Simulation summary

We ran r2SCAN meta-GGA on RaAgO2 (P4/mmm) and found that its electronic DOS at the Fermi energy is 0.15 per eV per atom.
When tetragonal Ca₂Pd₅Cu₂Ag intermetallic (P4/mbm, tetragonal) is calculated with r2SCAN meta-GGA, the electronic DOS at the Fermi energy is 0.25 per eV per atom.
We ran r2SCAN meta-GGA on monoclinic zirconium titanium cobalt carbide (Zr₂Ti₄Co₃C₃) (C2/c, monoclinic) and found that its electronic DOS at the Fermi energy is 0.51 per eV per atom.
When tetragonal Co₂RuIr intermetallic (I-4m2, tetragonal) is calculated with r2SCAN meta-GGA, the electronic DOS at the Fermi energy is 1.14 per eV per atom.
We ran r²SCAN+rVV10 on monoclinic silver tin telluride (AgSnTe₃) (C2/m, monoclinic) and found that its electronic DOS at the Fermi energy is 0.16 per eV per atom.
When InHfS2 (R3m) is calculated with r2SCAN meta-GGA, the electronic DOS at the Fermi energy is 0.42 per eV per atom.
We ran r2SCAN meta-GGA on tetragonal VNi₂Pd intermetallic (I4/mmm, tetragonal) and found that its electronic DOS at the Fermi energy is 0.68 per eV per atom.
When Ba2FeInO6 (P4/mmm) is calculated with r²SCAN+U, the electronic DOS at the Fermi energy is 0.45 per eV per atom.